Computed values

With DFT (r2SCAN), we obtain for a neutral B interstitial in NaBa3N (space group P63/mmc) (30-atom cell) a mean density of states in a window of roughly ±0.4 eV centred on E$_{F}$ of 0.747 states/eV per atom.
Calculations on a neutral vacancy on the platinum sublattice in PtPd$_{3}$In$_{4}$ (space group R3) (32 atoms/cell) with mTASK (remark: doubtful) yield a mean density of states in a window of roughly ±0.4 eV centred on E$_{F}$ of 0.263 states/eV per atom.
Calculations on Pb substituting for Al (site 2 of 6) in AgCu3Al6 (space group P3m1) (1 in 18) with hybrid DFT (HSE06) yield a mean density of states in a window of roughly ±0.4 eV centred on E$_{F}$ of 0.256 states/eV per atom.
With DFT (r2SCAN), we obtain for Ge substituting for Sb in Nb2CSb (space group R-3m) (1 in 13) a mean density of states in a window of roughly ±0.4 eV centred on E$_{F}$ of 0.626 states/eV per atom.
With hybrid DFT (HSE06), we obtain for molybdenum incorporated on the scandium sublattice (15-fold site) in Sc$_{5}$Si$_{3}$ (space group P6$_{3}$/mcm) (1 out of 20) a mean density of states in a window of roughly ±0.4 eV centred on E$_{F}$ of 0.433 states/eV per atom.
With HISS, we obtain for In4SbTe3 (space group I4/mmm) a mean density of states in a window of roughly ±0.4 eV centred on E$_{F}$ of 0.300 states/eV per atom.
Calculations on neutral interstitial gallium in Y$_{3}$Ru$_{3}$Ga$_{8}$ (space group C2/m) (28 atoms/cell) with hybrid DFT (HSE06) yield a mean density of states in a window of roughly ±0.4 eV centred on E$_{F}$ of 0.372 states/eV per atom.
Calculations on a neutral vacancy on the phosphorus sublattice (site 1 of 3) in Y$_{6}$P$_{5}$As (space group C2/m) (36 atoms/cell) with SCAN+rVV10 yield a mean density of states in a window of roughly ±0.4 eV centred on E$_{F}$ of 0.177 states/eV per atom.
Calculations on a neutral vacancy on the titanium sublattice in HfTiMoCo (space group F-43m) (32 atoms/cell) with v2-sregTM yield a mean density of states in a window of roughly ±0.4 eV centred on E$_{F}$ of 0.978 states/eV per atom, a spin polarization near the Fermi level of -7.74 %, a net magnetic moment of the simulation cell (spin only) of 2.698 Bohr magnetons and a largest atomic spin magnetic moment of 0.550 Bohr magnetons.
With DFT (PBEsol), we obtain for P substituting for Se (3-fold site) in Pt4CuSe8 (space group R-3m) (1 in 16) a mean density of states in a window of roughly ±0.4 eV centred on E$_{F}$ of 0.279 states/eV per atom.
With DFT (r2SCAN), we obtain for tungsten incorporated on the scandium sublattice in Sc$_{2}$C (space group P-3m1) (1 out of 18) a mean density of states in a window of roughly ±0.4 eV centred on E$_{F}$ of 0.791 states/eV per atom.
With DFT (r2SCAN), we obtain for Zr3Ti4N7 (space group R-3m) a mean density of states in a window of roughly ±0.4 eV centred on E$_{F}$ of 0.374 states/eV per atom.
Calculations on indium incorporated on the germanium sublattice in YTaGe (space group P4/nmm) (1 out of 8) with DFT (r2SCAN) yield a mean density of states in a window of roughly ±0.4 eV centred on E$_{F}$ of 0.697 states/eV per atom.
With DFT (r2SCAN), we obtain for a neutral vacancy on the oxygen sublattice (next to 2 Nb and 1 Ti) in ordered Hf$_{0.5}$Ti$_{0.5}$NbO$_{4}$ (space group C2) (36 atoms/cell) a mean density of states in a window of roughly ±0.4 eV centred on E$_{F}$ of 0.212 states/eV per atom, a spin polarization near the Fermi level of 56.64 % and a largest atomic spin magnetic moment of 0.440 Bohr magnetons.
Calculations on NbPtS$_{3}$Se (space group Pm) with LAK yield a mean density of states in a window of roughly ±0.4 eV centred on E$_{F}$ of 0.427 states/eV per atom.
Calculations on a neutral vacancy on the selenium sublattice in La$_{2}$AsSe (space group Pmmn) (32 atoms/cell) with DFT (PBEsol) yield a mean density of states in a window of roughly ±0.4 eV centred on E$_{F}$ of 0.486 states/eV per atom.
Calculations on gold incorporated on the rhodium sublattice in RuRhGa$_{2}$ (space group P4/mmm) (1 out of 8) with BEEF-vdW yield a mean density of states in a window of roughly ±0.4 eV centred on E$_{F}$ of 0.340 states/eV per atom.
With hybrid DFT (HSE06), we obtain for NiTl$_{6}$ (space group P4/mmm) a mean density of states in a window of roughly ±0.4 eV centred on E$_{F}$ of 0.436 states/eV per atom.
Calculations on gallium incorporated on the indium sublattice (site 2 of 2) in Ni$_{15}$In$_{4}$Sn (space group P4/mmm) (with 25% gallium) with DFT (PBEsol) yield a mean density of states in a window of roughly ±0.4 eV centred on E$_{F}$ of 1.096 states/eV per atom, a spin polarization near the Fermi level of -21.46 %, a net magnetic moment of the simulation cell (spin only) of 2.707 Bohr magnetons and a largest atomic spin magnetic moment of 0.343 Bohr magnetons.
Calculations on a neutral Ag vacancy (site 2 of 2) in PdAg2 (space group Pnma) (36-atom cell) with DFT (r2SCAN) yield a mean density of states in a window of roughly ±0.4 eV centred on E$_{F}$ of 0.337 states/eV per atom.
With HLE17, we obtain for a neutral N vacancy (site 1 of 7) in Zr4Mo4CN7 (space group Pm) (32-atom cell) a mean density of states in a window of roughly ±0.4 eV centred on E$_{F}$ of 0.444 states/eV per atom.
Calculations on Rb$_{2}$KPdF$_{6}$ (space group I4/m) with r²SCAN-L yield a mean density of states in a window of roughly ±0.4 eV centred on E$_{F}$ of 0.302 states/eV per atom.
Calculations on a neutral vacancy on the oxygen sublattice (site 3 of 3) in La$_{6}$CO$_{5}$ (space group C2/m) (36 atoms/cell) with hybrid DFT (HSE06) yield a mean density of states in a window of roughly ±0.4 eV centred on E$_{F}$ of 0.322 states/eV per atom.
Calculations on indium incorporated on the aluminum sublattice (5-fold site) in BaAl$_{4}$ (space group I4/mmm) (1-in-20 doping, with -1.5% equibiaxial strain parallel to (001)) with r²SCAN+D4 yield a mean density of states in a window of roughly ±0.4 eV centred on E$_{F}$ of 0.270 states/eV per atom.